First-principles data

When the ionizing electron–Mn(OH)(CO)₃ collision in the gas phase that yields the Mn(OH)(CO)₂ cation, a neutral CO fragment and 2 free electrons is calculated with PBE0-D3(BJ)//ωB97X-D3(BJ) (remark: not checked against measurements), the thermochemical threshold energy at 0 K is 7.90 eV. We ran DFT (r2SCAN) on LiNbO₃ (R3c) (LiNbO₃-type crystal, [0001] compressive loading, cell otherwise free to relax) and found that its volume change (at 12% compressive strain) is -5.6 %, its volume change (at 14% compressive strain) is -6.8 % and its volume change (at 16% compressive strain) is -8.2 %. When a pseudomorphic Re film on Ag(110) is calculated with r2SCAN+rVV10, the biaxial misfit strain (positive if stretched) (against fcc (110) at the same volume per atom) is 5.1 %. When F in place of O at the 180° domain wall on (11-20) in R3c LiNbO3 (the Y wall, charge +1, defect at (0.875, 0.25, 0.625) of the non-polar parent's rhombohedral cell, one defect per 82 Å² of wall) is calculated with r2SCAN+rVV10 (remark: not checked against measurements; uncorrected for its images' field, which can attract the wall), the binding energy to the wall (positive if they attract) is 0.062 eV and the size of its energy difference between the two domains is 0.000 eV. When phosphorus on the boron site (P_B) in cubic BAs (F4̄3m) ([defect] = 1×10²⁰ cm⁻³, q = +2, ignoring scattering from mobile carriers) is calculated with PBEsol (partly with r2SCAN force constants) + T-matrix and Boltzmann transport (remark: the same calculation in r2SCAN missed its lab check on dopants that give free carriers; from a small supercell, whose images affect the defect strongly), the lattice thermal conductivity at 300 K (free paths limited by boundaries to 20 nm) is 20.5 W/(m K), the lattice thermal conductivity at 300 K (free paths limited by boundaries to 100 nm) is 65.2 W/(m K) and the lattice thermal conductivity at 300 K (free paths limited by boundaries to 1000 nm) is 166 W/(m K). We ran harmonic transition-state theory on r2SCAN+rVV10//rev-vdW-DF2 on the reaction Ta(N(CH3)2)2* → Ta(N(CH3)2)* + N(CH3)2* on N-terminated ε-TaN(10-11) (remark: the same calculation in rev-vdW-DF2 missed its lab check on barriers) and found that its log10 of the forward rate constant in s⁻¹ (200 °C) is 1.9, its log10 of the forward rate constant in s⁻¹ (300 °C) is 3.8, its log10 of the forward rate constant in s⁻¹ (400 °C) is 5.1 and its log10 of the backward rate constant in s⁻¹ (300 °C, per site at unit coverages) is 4.6. We ran r2SCAN+rVV10 on tricarbonyl(trimethylenemethane)ruthenium adsorbed on a full inhibitor layer of 2,2,6,6-tetramethyl-3,5-heptanedione (enol) (bound by Hthd + NH2* → C11H19O2* + NH3; 1.7 per nm²) on amorphous Si₃N₄ with 4.3 NH₂ and 4.3 NH per 100 Å² of surface (1.16 nm² of surface per supercell) (remark: not checked against measurements; one patch of a glass that a learned potential made; the slab has a lower form) and found that its molecular adsorption energy (negative if bound) is -0.52 eV. When the polar Pca2₁ phase of HfO₂ with 6.25 cat.% Sc and compensating vacancies on 1.56% of O sites ((001)-oriented film at -3% epitaxial strain, biaxial, one Hf₃₀Sc₂O₆₃ special quasirandom structure, uniform switching through the Pbcm phase, oxygen ions passing through the cation planes) is calculated with DFT (PBEsol) (remark: the same calculation in r2SCAN+rVV10 missed its lab check; real films switch at far lower fields), the intrinsic coercive field from the path's steepest slope (forward) is 19.9 MV/cm and the intrinsic coercive field from the path's steepest slope (backward) is 21.5 MV/cm. We ran r2SCAN+rVV10 with HSE06 band edges on lanthanum on the boron site (La_B) in hexagonal BN (remark: the carriers may be the host's own; such peaks were too low in GaN) and found that its emission peak if radiative (electron capture at charge +1) is 3.89 eV. We ran LAK + Boltzmann transport on MnP-structured RhSi(010) with 1 H adatom/cell (surface cell area 142 Å²) (remark: the same calculation in r2SCAN missed its lab check on pure metals) and found that its diffuseness 1 - p of electron scattering (share of drift momentum lost, 0 if specular) is 0.733, its added resistivity times thickness per surface of a thick film (averaged over current directions) is 148.57 μΩ cm nm, its added resistivity times thickness per surface of a thick film (current along [100]) is 243.36 μΩ cm nm, its added resistivity times thickness per surface of a thick film (current along [001]) is 53.61 μΩ cm nm, its diffuse-scattering cross-section per defect is 4.9 Å² and its rise in resistivity times thickness over the clean surface's, scaled to one defect per nm² is 10.01 μΩ cm nm. We ran HSE06 on r2SCAN geometries on an O vacancy (charge +1; the missing O was bonded to 1 In and 2 Ga; nearest metals In at 1.7 Å, Ga at 2.0 Å, Ga at 2.0 Å, Ga at 3.6 Å and Ga at 3.8 Å) in amorphous 1:2:1 indium-gallium-zinc oxide (remark: not checked against measurements; a learned potential made the glass; this form is never the stable one in HSE06) and found that its standard deviation of the whole ESR pattern from In, Ga and H hyperfine splittings is 628.6 mT, its standard deviation of the whole ESR pattern from In, Ga and H hyperfine splittings (without the nucleus that adds most) is 9.0 mT and its participation ratio of the spin (as a share of a cell of about 170 atoms) is 0.024. We ran HSE06-D3(BJ)//r2SCAN+rVV10 with a ωB97M-V cluster correction on the reaction O-SiI3* + H → O-SiI2* + HI (ligand's removal by a hydrogen atom; following O-H* + SiI4 → O-SiI3* + HI; the grafted Si is bonded to one O of the surface) on α-cristobalite SiO₂(101) surface with 4.9 single silanol groups/nm² (simulation box cross-sectional area: 1.63 nm2) (remark: not checked against measurements; no saddle was found) and found that its overall barrier (largest rise from any state to a later one, desorption included) is 0.42 eV. When gaseous ZrCl4(NH3) (name: amminetetrachlorozirconium) is calculated with ωB97M-V//ωB97X-D3(BJ) (remark: not checked against measurements), the vertical ionization energy is 11.12 eV, the adiabatic ionization energy is 10.02 eV, the vertical electron affinity is 0.81 eV, the adiabatic electron affinity is 1.35 eV and the anion vertical detachment energy is 1.81 eV. We ran r2SCAN+rVV10//rev-vdW-DF2 on adsorbed MoI₂ on Si-terminated tetragonal MoSi₂(112) (remark: the same calculation in rev-vdW-DF2 missed its lab check) and found that its formation energy (against Mo(s), HI(g) and H2(g)) is -3.73 eV. We ran RPBE//rev-vdW-DF2 on the reaction RuO(cymene)* → Ru(cymene)* + O* on Ru(10-15) (cymene: p-cymene) (remark: a bond is so stretched that an adsorbate may be little more than its pieces; the barrier may be far too high, as the path may not begin at the reactant's lowest pose) and found that its activation barrier from the adsorbed reactant is 0.45 eV. When an Na atom dissolved interstitially in amorphous SrTiO₃ (charge state +1, E_F at midgap, averaged over the lowest-energy site of each cell) is calculated with DFT (r2SCAN) (remark: not checked against measurements; a learned potential made the glass), the solution energy (against bulk Na) is -1.90 eV and the solution energy (against a free Na atom) is -2.98 eV. We ran rev-vdW-DF2 on the reaction SiH4* → SiH3* + H* on Si-terminated C54-TiSi2(111) precovered with 7.3 Cl per nm² (1.36 nm² cell) (remark: this method missed its lab check on clean surfaces' barriers; the surface itself rearranges; the layer rearranges into a lower form than its reference; an adsorbed state may be short-lived; the layer has a lower arrangement that the search missed; counts from the reactant's rearranged layer; the top may be too high, as its layer is in a higher form than the reactant's; may include a further rebuilding of the surface) and found that its reverse activation barrier from the separately adsorbed products is 1.06 eV. We ran r2SCAN on r2SCAN+rVV10 geometries on the reaction Si-Si + NH3 → Si-NH2 + H-Si of one molecule with one Si-Si bond in SiOₓ glass (x = 1.5, simulated as Si₄₄O₆₆) (reaction at one typical bond 2.29 Å long, with 2 O and 2 Si around the attacked silicon and 1 O and 3 Si around the outgoing one, whose remaining bonds lie 101°, 104° and 110° from the reacting bond) (remark: not checked against measurements; the glass is a bond-switching model) and found that its energy of the molecule beside the bond before it reacts (relative to the free gas and the empty glass) is -0.41 eV. We ran DFT (LDA) on Dy-doped layered hexagonal AlN (16.7% of cation sites, layers held flat) (σ = 0, single SQS configuration, Al₄₀Dy₈N₄₈) (remark: not checked against measurements) and found that its lattice constant a is 3.382 Å and its lattice constant c is 4.332 Å. When gaseous SbI2⁺ (singlet, cation of: antimony diiodide) is calculated with ωB97X-D3(BJ), the zero-point energy is 0.037 eV. We ran DFT (LDA) on wurtzite AlN with Mg on 6.25% of the cation sites and compensating vacancies on 2.08% of the N sites (stress-free, one quasi-random Al45Mg3N47 cell) (remark: the same calculation in r2SCAN+rVV10 missed its lab check) and found that its electromechanical coupling kt² is 9.9 %. We ran ωB97M-V//ωB97X-D3(BJ) on the gas-phase dissociation Ag(Me-amd)⁺ → Ag⁺ + Me-amd (Me-amd: N,N'-dimethylacetamidinato) (remark: not checked against measurements) and found that its dissociation energy at 0 K is 2.69 eV. When Gd,Si-codoped polar orthorhombic (Pca2_1) Hf₀.₅Zr₀.₅O₂ with Gd on 6.25% and Si on 3.12% of the cation sites and compensating vacancies on 1.56% of the O sites (zero stress, single Zr₁₅Hf₁₄Gd₂SiO₆₃ SQS, lowest-energy unconstrained switching path found, 32 f.u. reversed) is calculated with r2SCAN+rVV10 (remark: not checked against measurements), the switching barrier is 26.4 meV per formula unit. When an interstitial silicon atom (Siᵢ) in AlN (+2 charge state, 1 × 10²⁰ defects per cm³, excluding scattering by free carriers, isotropic average) is calculated with r2SCAN + T-matrix and Boltzmann transport (remark: this method missed its lab check on dopants that give free carriers; the defect's scattering is probably a little low; rough, as a distortion around the defect is nearly unstable), the lattice thermal conductivity at 300 K (free paths limited by boundaries to 20 nm) is 24.6 W/(m K), the lattice thermal conductivity at 300 K (free paths limited by boundaries to 100 nm) is 48.0 W/(m K) and the lattice thermal conductivity at 300 K (free paths limited by boundaries to 1000 nm) is 79.6 W/(m K). We ran DFT (PBEsol) on Al (Fm-3m) (under a constant hydrostatic pressure of 4 GPa, in shear on (111) along [11-2], other stresses relaxed, stress and strain counted from the hydrostatic state) (remark: not checked against measurements; in r2SCAN an instability sets in before the peak) and found that its ideal shear strength (first peak of the true stress) is 4.02 GPa and its engineering shear strain at the peak stress is 19.2 %. We ran binary-encounter-Bethe (BEB) theory on Hartree-Fock orbitals with an ωB97M-V threshold on gaseous MnBr(CO)3 (name: bromotricarbonylmanganese) (remark: not checked against measurements; its ionization threshold is unsure; Hartree-Fock's electronic state may differ from DFT's) and found that its total electron-impact ionization cross section at 70 eV is 13.6 Å², its total electron-impact ionization cross section at 100 eV is 13.8 Å², its total electron-impact ionization cross section at 200 eV is 11.9 Å², its total electron-impact ionization cross section at 500 eV is 7.48 Å² and its total electron-impact ionization cross section at 1000 eV is 4.67 Å². We ran RPBE//rev-vdW-DF2 on the reaction WBr2* + H* → WBr* + HBr* on W(110) (remark: probably too high; only an estimate, as no saddle converged) and found that its activation barrier from the separately adsorbed reactants is 2.35 eV. We ran DD-PBE0 on amorphous gallium zinc oxide (1:2 Ga:Zn) with one O replaced by N (fourfold O site in the pristine host with Ga at 1.89 Å and Zn at 1.96, 2.01 and 2.02 Å, E_F = E_C, ½N₂ and ½O₂ as references) (remark: a learned potential made the glass; not checked against measurements, and a related check on crystals missed; a single hole may be bound too weakly; one site in one model) and found that its formation energy (charge 0) is 4.76 eV. We ran DFT (r2SCAN) on In-doped layered hexagonal AlN (16.7% of cation sites, layers held flat) (σ = 0, single SQS configuration, Al₄₀In₈N₄₈) (remark: not checked against measurements) and found that its lattice constant a is 3.359 Å and its lattice constant c is 4.338 Å. When a C atom (in C12H11Mo; bonded to H and 2 C, and to Mo of the surface) of reacted Mo(C6H6)2 (split into C12H11Mo (on Mo) and H (on Mo)) on pristine Mo(110) (surface concentration Γ = 0.89 nm⁻²) is calculated with r2SCAN ΔSCF on r2SCAN+rVV10 geometries (remark: not checked against measurements; other products may be lower), the core-level C 1s binding-energy shift (relative to C bonded to H, 2 C and Mo in gaseous Mo(C6H6)2, after adding the adsorbate-free surface's work function) is -1.26 eV, the initial-state part of the C 1s shift (relative to C bonded to H, 2 C and Mo in gaseous Mo(C6H6)2, after adding the adsorbate-free surface's work function) is 1.35 eV and the final-state (screening) part of the C 1s shift (relative to C bonded to H, 2 C and Mo in gaseous Mo(C6H6)2, after adding the adsorbate-free surface's work function) is -2.61 eV. When CH₃O(a) → CH₃(a) + O(a) on the Si-terminated (111) face of NiSi₂ is calculated with harmonic transition-state theory on optB88-vdW//rev-vdW-DF2 (remark: the same calculation in rev-vdW-DF2 missed its lab check on barriers), the log10 of the forward rate constant in s⁻¹ (200 °C) is -9.6, the log10 of the forward rate constant in s⁻¹ (300 °C) is -5.6, the log10 of the forward rate constant in s⁻¹ (400 °C) is -2.7 and the log10 of the backward rate constant in s⁻¹ (300 °C, per site at unit coverages) is -8.4. We ran DFT (PBEsol) on polar orthorhombic (Pca21) HfO₂ ((011) layer strained biaxially by -1%, no domain walls, long axis as 1 and polarization direction as 3, fluorite taken as the nonpolar reference) (remark: not checked against measurements) and found that its elastic constant C11 is 427 GPa, its elastic constant C22 is 416 GPa, its elastic constant C33 is 399 GPa, its elastic constant C23 is 140 GPa, its elastic constant C13 is 134 GPa and its elastic constant C12 is 172 GPa.